Simulation summary

cubic CaSiO3 perovskite [Pm-3m], -1.5% uniaxial strain along [001] by PET-OMat-S (machine-learned potential) => E(ε) − E(0) 1.730 meV atom⁻¹, uniaxial stress σ (positive in tension) -3.949 GPa
ZrIrGa$_{5}$ [#123], +1% biaxial strain in the (001) plane by DFT (r2SCAN) (remark: doubtful) => E(ε) − E(0) 2.026 meV atom⁻¹
PrFeSiGe [Amm2], -3% uniaxial strain along [001] by MACE-MPA-0 (machine-learned potential) => E(ε) − E(0) 6.754 meV atom⁻¹, uniaxial stress σ (positive in tension) -3.999 GPa
Lu2Sc6SbAs7 [Imm2], +2% uniaxial strain along [010] by SG4 => E(ε) − E(0) 4.302 meV atom⁻¹, uniaxial stress σ (positive in tension) 3.430 GPa